* orthorhombic zinc tin oxide (ZnSnO2) in Pmmn: PBEsol+D3 electron effective mass 0.16 mₑ
* tetragonal intermetallic Y5CoAg4 in P4/mmm: r2SCAN meta-GGA cell volume per atom 23.0 Å3/atom
* orthorhombic intermetallic PdZn4 in Immm, with the lattice vectors of PdCu4: DFT (PBEsol) elastic Debye temperature θD 351.1 K
* W2Co3PtNi2 in Pmm2: MACE-MPA-0 (machine-learned potential) isotropic shear modulus μ (Hill approximation) 122.7 GPa, E_VRH 316.4 GPa, isotropic Poisson ratio (VRH) 0.289, aggregate compressional wave velocity VP 5.383 km s⁻¹, transverse wave speed cT in a polycrystalline solid 2.933 km s⁻¹, elastic Debye temperature θD 420.1 K
* Ti4Al2CN in P-31m, at 20 GPa: r2SCAN meta-GGA length of lattice vector a 5.061 Å, c-axis lattice parameter 13.14 Å, mass density 4.639 g/cm3, mean nearest-neighbour (NN) spacing 2.205 Å, shortest Al–neighbor distance in the first coordination shell 2.709 Å, longest Al–X distance (X = first-shell neighbor) 2.923 Å; vs experimental value: Ti2AlC0.5N0.5 (alloy, hexagonal, P63/mmc) at ambient pressure: density 4.2 g/cm³ (polycrystal, experimental density)
* monoclinic cesium aluminum selenide (CsAlSe3) in Cc: DFT (PBEsol) harmonic average of the effective mass of holes over crystal directions 1.256 mₑ
* orthorhombic intermetallic CaPtInSn in Cmc21, at 2 gigapascals: DFT-LDA cell volume per atom 21.1 Å3/atom
* cubic intermetallic MoMnFeZn in F-43m: DFT (PBEsol) E_form 0.08 eV/atom
* tetragonal intermetallic FeCo4AgGa2 in P4/mmm, with the lattice vectors of FeRh4AgGa2: r2SCAN meta-GGA magnetic moment 1.14 μB per atom
* rhombohedral O12Sb6Te in R-3: r2SCAN meta-GGA cell volume per atom 16.7 Å3/atom
* hexagonal intermetallic Y3NiZn2Al3 in P-62m, +2% strain applied along the [0001] axis: vdW-DF2 density of states within about 0.2 eV of the Fermi energy 0.745 states/eV per atom, uniaxial tensile stress (negative in compression) 0.646 GPa
* 1T-Te2Zr, +2% strain applied along the [11-20] axis: r²SCAN+D3(BJ) cell volume per atom 31.0 Å3/atom
* tetragonal intermetallic Hf2TaNbCr8 in P-4m2: MS-B86bl cell volume per atom 14.0 Å3/atom
* Ag2CdZn3Ga2S8 in P1, at 8 GPa: HSE06 hybrid DFT calculated band gap 3.02 eV
* In4GaN5 in I4/m: MACE-MPA-0 (machine-learned potential) cell volume per atom 12.3 Å3/atom
* trigonal intermetallic Fe3Co4Sn2 in P-3m1: AM05+SOC magnetic moment 1.47 μB per atom